Task: estimate the r2SCAN meta-GGA result for Si7Ge3Sn4 (R3m) (+3% biaxial strain in the (10-10) plane).
Answer: computed E$_{gap}$ 0.00 eV

Task: estimate the PBE+U result for orthorhombic lead hafnium titanium oxide Pb$_{3}$HfTi$_{2}$O$_{9}$ (No. 65).
Answer: computed E$_{gap}$ 2.50 eV

Task: estimate the DFT (PBEsol) result for GaCoO3 (Pm-3m) (on the lattice of InCoO3).
Answer: computed E$_{gap}$ 0.00 eV

Q: What does r2SCANh give for MgGeSb2 (Pna21) (-0.5% biaxial strain in the (001) plane)?
A: The computed E$_{gap}$ is 1.03 eV.

Task: estimate the DFT (PBE) result for hexagonal scandium(III) nitride (No. 186) (same cell size and shape as GaN).
Answer: computed E$_{gap}$ 2.80 eV
When unstrained ScN (Fm-3m) is measured, the band gap is 0.9 eV.

Task: estimate the GW (G0W0@PBE) result for w-boron nitride (No. 186) (+3.38% [1$\bar{1}$00]/[11$\bar{2}$0] shear strain).
Answer: computed E$_{gap}$ 6.75 eV
Experiment gives unstrained BN (hexagonal, P63/mmc) a band gap of 5.9 eV.

Task: estimate the HSE06@PBE result for monoclinic SnSiO$_{4}$ (No. 9).
Answer: computed E$_{gap}$ 4.51 eV

Q: What does HSE06@PBE give for monoclinic Ge$_{3}$SiO$_{8}$ (No. 12) (uniaxially strained by +2.25% along [100], zero transverse strain)?
A: The computed E$_{gap}$ is 3.91 eV.